Computed values

We ran RPBE on the (100) facet of Bi4Sb3Te (Pm) (remark: relaxed again to a volume 9% larger than its try's) and found that its RPBE-calculated adsorption energy E_ads for CO is -0.01 eV.
When the (001) surface of Rh3TlAl2 (P4/mmm) is calculated with RPBE, the RPBE-calculated adsorption energy E_ads for CO is -0.83 eV.
We ran RPBE on the (10-1) facet of Nb2Se3 (P2_1/m) and found that its RPBE-calculated adsorption energy E_ads for CO is -0.79 eV.
We ran RPBE on the (0001) facet of Bi4Y3PbTe12 (R3m) and found that its RPBE-calculated adsorption energy E_ads for CO is -0.01 eV, its RPBE-calculated adsorption energy E_ads for COOH is 0.01 eV and its E_ads(CO) − E_ads(COOH) (RPBE) is -0.02 eV.
We ran RPBE on the (0001) facet of Ga2Nb2TaC2 (P6_3/mmc) (slab: large) and found that its RPBE-calculated adsorption energy E_ads for CO is -0.42 eV.
We ran RPBE on the (0001) facet of Sn3Ta2Ti4C4 (P6_3/mmc) and found that its RPBE-calculated adsorption energy E_ads for CO is 0.00 eV.
We ran RPBE on the (0001) surface of Hf4P2N3 (R-3m) (slab: large) and found that its RPBE-calculated adsorption energy E_ads for CO is 0.03 eV.
When the (100) surface of Mg3Rh2Cu2CdSb4 (Pm) is calculated with RPBE, the RPBE-calculated adsorption energy E_ads for CO is -1.25 eV.
We ran RPBE on the (111) facet of SnPtPd5Si2 (Pm) and found that its RPBE-calculated adsorption energy E_ads for CO is -1.14 eV.
We ran RPBE on the (11-20) facet of LaSrPTe (R3m) (remark: relaxed again to a volume 10% larger than its try's) and found that its RPBE-calculated adsorption energy E_ads for CO is -0.57 eV, its RPBE-calculated adsorption energy E_ads for H2O is -0.83 eV and its E_ads(CO) − E_ads(H2O) (RPBE) is 0.25 eV.
We ran RPBE on the (0001) surface of Ta6In3C4 (P-6m2) (slab: large) and found that its RPBE-calculated adsorption energy E_ads for CO is -0.01 eV.
When the (11-20) surface of Nb3W2Si3C (P63/mcm) is calculated with RPBE, the RPBE-calculated adsorption energy E_ads for CO is -1.37 eV.
We ran RPBE on the (001) facet of Nb16N17 (I-4m2) (slab: large) and found that its RPBE-calculated adsorption energy E_ads for CO is -0.01 eV.
When the (0001) surface of Pb2Y7Bi6CdTe24 (R3m) is calculated with RPBE, the RPBE-calculated adsorption energy E_ads for CO is -0.02 eV.
We ran RPBE on the (110) facet of GaIr4Fe2Li (I4_1/amd) and found that its RPBE-calculated adsorption energy E_ads for CO is -2.07 eV.
We ran RPBE on HfCuCsSe3 (Cmcm) (slab: large) (remark: relaxed again to a volume 11% larger than its try's) and found that its RPBE-calculated adsorption energy E_ads for CO is -0.69 eV.